beta-Si3N4 (P63/m) (+2% uniaxial strain along [0001]) was studied in DFT-r2SCAN, where its total energy per atom referenced to zero strain equals 6.595 meV per atom and its uniaxial stress σ (positive in tension) equals 10.04 GPa.
Within DFT-r2SCAN, RbO2Cl (Cmcm) (+5.4% shear strain between [001] and [100]) is found to have a total energy per atom referenced to zero strain of 1.044 meV per atom and a shearing stress (τ) of 0.311 GPa.
Within SevenNet-0 (machine-learned potential), ZnFe6Ge (#123) (biaxial ε∥ = +1.6%, (001) plane) is found to have a total energy per atom referenced to zero strain of 2.285 meV per atom and a mean in-plane stress (negative in compression) of 1.784 GPa.
KN3 (R-3m) (+6.75% shear strain between [1-100] and [11-20]) was studied in DFT-r2SCAN, where its total energy per atom referenced to zero strain equals 1.478 meV per atom and its shearing stress (τ) equals 0.347 GPa.
Within DFT-PBEsol, rhombohedral NbKO3 ([11-20], [1-100] shear strain component = +3%) is found to have a total energy per atom referenced to zero strain of 2.568 meV per atom and a shearing stress (τ) of 2.141 GPa.
Ba2IrNiO6 (Fm-3m) (+3% biaxial strain in the (001) plane) was studied in DFT-r2SCAN (remark: doubtful: two programs disagree under PBEsol), where its total energy per atom referenced to zero strain equals 14.74 meV per atom and its mean in-plane stress (negative in compression) equals 5.715 GPa.
Within MACE-MPA-0 (machine-learned potential), Ga2Zr (#191) ([0001], [11-20] shear strain component = +1.5%) is found to have a total energy per atom referenced to zero strain of 1.305 meV per atom and a shearing stress (τ) of 1.586 GPa.
Al2CS (P-4m2) (+6.75% shear strain between [001] and [110]) was studied in MS2, where its total energy per atom referenced to zero strain equals 19.30 meV per atom and its shearing stress (τ) equals 6.064 GPa.
Within DFT-r2SCAN, Al2AgNiRu (#107) (biaxial ε∥ = +0.75%, (001) plane) is found to have a total energy per atom referenced to zero strain of 1.190 meV per atom and a mean in-plane stress (negative in compression) of 1.878 GPa.
Within PET-MAD-S 1.6 (machine-learned potential), PtTe2 (#164) ([1-100], [11-20] shear strain component = +1.5%) is found to have a total energy per atom referenced to zero strain of 0.676 meV per atom and a shearing stress (τ) of 0.559 GPa.
PbSn3Cs4Sb4 (#156) (biaxial ε∥ = -0.8%, (10-10) plane) was studied in DFT-r2SCAN, where its total energy per atom referenced to zero strain equals 0.592 meV per atom and its mean in-plane stress (negative in compression) equals -0.280 GPa.
SiC (P-6m2) (-2% uniaxial strain along [0001]) was studied in rev-vdW-DF2, where its total energy per atom referenced to zero strain equals 0.721 meV per atom and its uniaxial stress σ (positive in tension) equals -0.705 GPa.
CsRb2At3 (P-3m1) (+1% biaxial strain in the (0001) plane) was studied in AM05, where its total energy per atom referenced to zero strain equals 0.318 meV per atom and its mean in-plane stress (negative in compression) equals 0.099 GPa.
Within GFN1-xTB (tight binding), epsilon-CoSi (uniaxially strained by +1.2% along [110]) is found to have a total energy per atom referenced to zero strain of 0.984 meV per atom and a uniaxial stress σ (positive in tension) of 2.265 GPa.
Within r2SCAN+rVV10, Sn3O4 (#14) (uniaxially strained by +1% along [001]) is found to have a total energy per atom referenced to zero strain of 0.415 meV per atom and a uniaxial stress σ (positive in tension) of 0.881 GPa.
Within DFT-r2SCAN, AgYSeS (#156) (biaxial ε∥ = +1%, (0001) plane) is found to have a total energy per atom referenced to zero strain of 1.561 meV per atom and a mean in-plane stress (negative in compression) of 1.004 GPa.
Within PBEsol+D3(BJ), CdBeZn2S4 (P3m1) (+4.5% shear strain between [1-100] and [0001]) is found to have a total energy per atom referenced to zero strain of 2.886 meV per atom and a shearing stress (τ) of 1.099 GPa.
Within r2SCAN+rVV10, SnTiO3 (P21/m) (+2.4% biaxial strain in the (010) plane, other dimensions held) is found to have a total energy per atom referenced to zero strain of 4.504 meV per atom and a mean in-plane stress (negative in compression) of 1.968 GPa.
Ga2Cu2STe3 (#5) ([100], [010] shear strain component = +3.6%) was studied in PET-OMat-S+D3(BJ) (machine-learned potential), where its total energy per atom referenced to zero strain equals 3.626 meV per atom and its shearing stress (τ) equals 1.328 GPa.
Within DFT-PBEsol, SnMg3SrN4 (#8) (biaxial ε∥ = +1.5%, (001) plane) is found to have a total energy per atom referenced to zero strain of 2.689 meV per atom and a mean in-plane stress (negative in compression) of 1.949 GPa.
SnPb4S4Se (#166) (biaxial ε∥ = +1%, (0001) plane) was studied in vdW-DF-cx, where its total energy per atom referenced to zero strain equals 1.205 meV per atom and its mean in-plane stress (negative in compression) equals 0.763 GPa.
Within DFT-r2SCAN, hexagonal diamond Si (biaxial ε∥ = -1%, (11-20) plane) is found to have a total energy per atom referenced to zero strain of 2.905 meV per atom and a mean in-plane stress (negative in compression) of -2.334 GPa.
Within r2SCAN+D4, Al2InP2As (#119) (biaxial ε∥ = -3%, (110) plane) is found to have a total energy per atom referenced to zero strain of 15.99 meV per atom and a mean in-plane stress (negative in compression) of -3.869 GPa.
Within HISS, D019 InNi3 (-2.4% strain along the [1-100] axis, no transverse cell relaxation) (remark: doubtful) is found to have a total energy per atom referenced to zero strain of -6.476 meV per atom and a uniaxial stress σ (positive in tension) of -2.905 GPa.